DFT results

The band of the rock of CH3 bonded to Si (mixed with the antisymmetric Si-C stretch of CH3 bonded to Si; motion of the slab's own bonds; the 3rd highest in wavenumber of 3 such; 2 modes per cell) at the reacting site before the step O-SiMe3* + ZrCp(NMe2)3 → O-Zr(C5H5)(NMe2)2* + SiMe3(NMe2) (earlier: SiMe3(NMe2) binds at O-H and loses NMe2 as HNMe2) on α-cristobalite SiO2(101) with 4.9 single silanols per nm² (1.6 nm² cell) was studied in GGA-PBEsol (remark: not checked against measurements; less sure, as it couples to atoms that were held), where its infrared intensity (per cell, field normal to the surface) equals 0.1 km/mol.